According to PBE0@PBE, Ta3NbO10 [Amm2, orthorhombic] has a calculated smallest direct gap of 5.358 eV.
At the SCAN level, antifluorite sodium telluride (+2.4% [111] uniaxial strain, lateral dimensions fixed) shows a calculated smallest direct gap of 2.535 eV.
According to HSE06@PBE, BaCdF2Cl2 [R-3m, rhombohedral] has a calculated smallest direct gap of 5.406 eV.
According to HSE06@PBE, Ba2ZnWO6 (barium zinc tungstate) [Fm-3m, cubic] (uniaxial strain ∥ [110]: -1.2%) has a calculated smallest direct gap of 4.933 eV.
At the PBEsol level, ScAlN2 [P4/mmm, tetragonal] shows a calculated smallest direct gap of 0.575 eV.
According to HSE06@PBE, HfGeSi2O8 [Imm2, orthorhombic] (P = 20 GPa) has a calculated smallest direct gap of 5.220 eV.
At the HSEsol level, HfPtSe4 [C2/m, monoclinic] (under biaxial strain of -1% in the (100) plane) shows a calculated smallest direct gap of 1.076 eV.
At the HSE06@PBE level, 6H-silicon carbide [P63mc, hexagonal] ((11-20) in-plane biaxial strain of +2.4%, no out-of-plane cell relaxation) shows a calculated smallest direct gap of 4.061 eV. Experimentally, unstrained SiC (cubic, F-43m) has a smallest direct gap of 6.0 eV (300 K).
At the PBE+U level, Sr2HgMoO6 [Fm-3m, cubic] (P = 7.5 GPa) shows a calculated smallest direct gap of 2.061 eV.
At the HSE06@PBE level, PbSb2O6-type strontium metaantimonate (-3% [0001] uniaxial strain, lateral dimensions fixed) shows a calculated smallest direct gap of 4.955 eV.
At the HSEsol level, GaGe2SbS5 [P3m1] shows a calculated smallest direct gap of 0.811 eV.
According to LDA, FeAsS (iron arsenic sulfide) [P21/c, monoclinic] (under biaxial strain of -1% in the (100) plane) has a calculated smallest direct gap of 0.932 eV. As measured, unstrained FeAsS (P21/c) has a band gap of 0.78 eV.